Hg$_2$Cd$_4$SeTe$_5$ in No. 156; revPBE0; theoretical direct band gap: 1.379 eV
Ga$_4$NP$_2$Sb in No. 156, +1% uniaxial strain along [1-100]; HSE06; mean atomic volume: 20 Å^3/atom
Mg$_5$STe$_4$ in No. 119; LDA; mean atomic volume: 30 Å^3/atom
ZrCu$_2$Ge$_2$ in No. 69; HSE06; mean atomic volume: 16 Å^3/atom
Hf$_2$PdSi$_2$ in No. 71; HSE06 (remark: without LO-TO splitting); top zone-centre optical mode: 458 cm^-1
In4Al3P4As3 in R3m; HSE06; theoretical direct band gap: 1.554 eV
YAlIn$_2$F$_8$ in No. 2; LDA; mean atomic volume: 14 Å^3/atom
Ta$_4$GeC$_2$P in No. 187; GGA-PBEsol; mean atomic volume: 14 Å^3/atom
TiCu2Ni2 in I4/mmm; r²SCAN; lowest zone-center optical phonon frequency (negative if imaginary): 139.5 cm^-1
Ba2CaGaO in P4/mmm; vdW-DF3-opt1; theoretical band gap: 0.0 eV
NaTlCdS2 in C2/m; r²SCAN; theoretical band gap: 1.6 eV
YRhInGa$_4$ in No. 123; GGA-PBEsol; lowest zone-center optical phonon frequency (negative if imaginary): 85.87 cm^-1; phonon-limited basal-plane resistivity at 300 K: 12.68 μΩ·cm; phonon-limited resistivity along the c axis at 300 K: 18.77 μΩ·cm; electron-phonon coupling strength λ: 0.288; electronic mean free path at T = 300 K: 12.21 nm